formula; case; theory; remark; result
the aqueous cleavage of the Si-N bond of SiF2-NH in the ring SiF2NH(SiH2NH) (a cluster model of silicon nitride) by HF with H3O⁺; 3 further explicit waters, etchant at 1 mol/L, its parts already together, associative path; ωB97M-V/C-PCM//B3LYP-D4; "this method missed its lab check; in ωB97M-V/SMD it lies below a neighboring minimum, so is no barrier from that side; a structure keeps a stray imaginary mode"; G(TS2) − G(separated reactants) for the Si–N bond-breaking step at 25 °C -79.6 kJ/mol
the aqueous cleavage of the Si-Ge bond of SiH3-GeH3 (a cluster model of SiGe) by NH2O⁻; 3 further explicit waters, etchant at 1 mol/L, associative path; LC-ωPBE-D3(BJ)/SMD//B3LYP-D4; "this method missed its lab check; no saddle was found, so a constrained structure stands in for it"; G(TS2) − G(separated reactants) for the Si–Ge bond-breaking step at 25 °C 36.0 kJ/mol
the aqueous cleavage of the Al-As bond of AlCl2(H2O)-AsH2 (a cluster model of AlAs) by OH⁻; 3 further explicit waters, etchant at 1 mol/L, hydrolysis; ωB97M-V/SMD//B3LYP-D4; "this method missed its lab check; in ωB97M-V/SMD it lies below a neighboring minimum, so is no barrier from that side; includes the metal's uptake of water; the metal may hold too few waters"; Gibbs energy ΔG of transition state 2 (transfer of hydrogen) relative to the infinitely separated reactants at 25 °C -66.8 kJ/mol
aqueous cleavage of the Si-O bond of Si(OH)2-O in the ring Si(OH)2O(SiH2O)4 (a cluster model of SiO2) by HF2⁻ with NH4⁺; explicit solvation by 3 extra waters, 1 molar etchant in preassociated form, associative channel; ωB97M-V/SMD//B3LYP-D4; "this method missed its lab check; in ωB97M-V/SMD it lies below a neighboring minimum, so is no barrier from that side"; Gibbs energy ΔG of transition state 2 (transfer of hydrogen) relative to the infinitely separated reactants at 25 °C 28.9 kJ/mol
aqueous-phase reaction of OH⁻ with Si(SiH₃)₃-SiH₃ (Si cluster model) that breaks the Si-Si bond; 3 additional explicit water molecules, 1 M etchant, associative mechanism; r2SCAN-D4/SMD//B3LYP-D4; "this method missed its lab check; no saddle was found, so a constrained structure stands in for it; in ωB97M-V/SMD it lies below a neighboring minimum, so is no barrier from that side"; Gibbs free energy of TS2 (Si–Si bond cleavage) relative to the separated reactants at 25 °C 47.6 kJ/mol
aqueous cleavage of the As-O bond of As(OH)2-OAs(OH)2 (a cluster model of the native oxide of a III-V compound of As) by OH⁻; 3 additional explicit water molecules, 1 M etchant, associative mechanism; LC-ωPBE-D3(BJ)/SMD//B3LYP-D4; "this method missed its lab check; no saddle was found, so a constrained structure stands in for it; in ωB97M-V/SMD it lies below a neighboring minimum, so is no barrier from that side"; G(TS2) − G(separated reactants) for the As–O bond-breaking step at 25 °C 38.6 kJ/mol
scission of the Sn-O bond of Sn(CH₃)₂(OH)-OSn(OH)₂CH₃ by HF₂⁻ in aqueous medium, with Sn(CH₃)₂(OH)-OSn(OH)₂CH₃ a cluster model of a tin-oxo resist; extra explicit waters: 3, etchant: 1 M, path: new group binds to the metal first; LC-ωPBE-D3(BJ)/SMD//B3LYP-D4; "this method missed its lab check; no saddle was found, so a constrained structure stands in for it; includes the metal's uptake of water; the metal may hold too few waters; forms with a further bridge, which can be much lower, were left out"; "Gibbs free energy change ΔG on going from the separated reactants to the second TS (Sn–F bond formation) at 25 °C -2.6 kJ/mol; G(TS4) − G(separated reactants) for Sn-O cleavage at 25 °C -0.4 kJ/mol"
Sn–O bond cleavage in Sn(OH)₃-OSn(OH)₃ (SnO₂ cluster model) by HO₂⁻ in aqueous solution with the anion's O–O bond left intact; extra explicit waters: 3, etchant: 1 M, path: new group binds to the metal first; ωB97M-V/C-PCM//B3LYP-D4; "this method missed its lab check; in ωB97M-V/SMD it lies below a neighboring minimum, so is no barrier from that side; includes the metal's uptake of water; the metal may hold too few waters; forms with a further bridge, which can be much lower, were left out"; Gibbs energy ΔG of transition state 2 (transfer of hydrogen) relative to the infinitely separated reactants at 25 °C -170.6 kJ/mol
aqueous scission of the Si-Si bond in SiHF-Si by water, assisted by NH₃, on the edge of a 10-atom silicon cage terminated with H, a cluster model of Si (100); 3 additional explicit water molecules, 1 M etchant, associative mechanism; PBE0-D3(BJ)/SMD//B3LYP-D4; "this method missed its lab check; no saddle was found, so a constrained structure stands in for it"; Gibbs free energy of TS2 (Si–Si bond cleavage) relative to the separated reactants at 25 °C 31.7 kJ/mol
Si-H oxidation at an edge Si(OH)-H site of an H-terminated Si₁₀ cluster model of Si(100), by aqueous H₂O₂/NH₃; nonconcerted oxidation, 3 additional explicit H₂O, 1 M preformed etchant complex; ωB97M-V/C-PCM//B3LYP-D4; "this method missed its lab check; probably too high, as this functional overestimates saddles with a long O-O bond"; G_rel of TS2 (H–O formation + Si–H scission + O–O scission + H transfer, 25 °C, zero at isolated reactants) 83.1 kJ/mol
the aqueous oxidation of the Ge-Ge bond of Ge(GeH3)(OH)2-GeH3 (a cluster model of germanium) by H2SO5; 3 further explicit waters, etchant at 1 mol/L, its parts already together, multistep oxidation; ωB97M-V/C-PCM//B3LYP-D4; "this method missed its lab check; probably too high, as this functional overestimates saddles with a long O-O bond"; Gibbs energy of the second transition state relative to the separated reactants (2 Ge-O bonds form, Ge-Ge breaks, O-O breaks and 2 H transfers, 25 °C) 108.2 kJ/mol
aqueous Hf–N bond cleavage by H₂O₂ (O–O bond intact) in the Hf(OH)₃-NHHf(OH)₃ cluster model of an oxidized hafnium nitride surface; extra explicit waters: 3, etchant: 1 M, path: new group binds to the metal first; PBE0-D3(BJ)/SMD//B3LYP-D4; "this method missed its lab check; in ωB97M-V/SMD it lies below a neighboring minimum, so is no barrier from that side; includes the metal's uptake of water; the metal may hold too few waters; forms with a further bridge, which can be much lower, were left out"; "Gibbs energy ΔG of transition state 2 (transfer of hydrogen) relative to the infinitely separated reactants at 25 °C -138.0 kJ/mol; ΔG‡ for H transfer via TS3 measured from the separated reactants at 25 °C -163.9 kJ/mol"
SiH₂(GeH₃)-GeH₃ + NH₄⁺/F⁻ (aqueous Si–Ge cleavage, SiGe cluster model); explicit solvation by 3 extra waters, 1 molar etchant in preassociated form, associative channel; ωB97M-V/SMD//B3LYP-D4; "this method missed its lab check; no saddle was found, so a constrained structure stands in for it; in ωB97M-V/SMD it lies below a neighboring minimum, so is no barrier from that side"; G(TS2) − G(separated reactants) for the Si–Ge bond-breaking step at 25 °C 68.0 kJ/mol
rupture of the Hf-O bond in Hf(OH)₃-OZr(OH)₃, a doped or mixed HfO₂ cluster model, by HCl (aq); 3 additional explicit water molecules, 1 M preassociated etchant, incoming ligand binds to the metal first; ωB97M-V/SMD//B3LYP-D4; "this method missed its lab check; includes the metal's uptake of water; the metal may hold too few waters; forms with a further bridge, which can be much lower, were left out"; G(TS2) − G(separated reactants) for the Hf–O bond-breaking step at 25 °C -80.2 kJ/mol
water-induced In–P bond scission in aqueous In(OH)₂(H₂O)-PH₂ (a molecular model of InP); hydrolytic cleavage in neat water with 3 additional explicit waters; LC-ωPBE-D3(BJ)/SMD//B3LYP-D4; "this method missed its lab check; no saddle was found, so a constrained structure stands in for it; includes the metal's uptake of water; the metal may hold too few waters"; G(TS2) − G(separated reactants) for the In–P bond-breaking step at 25 °C 28.9 kJ/mol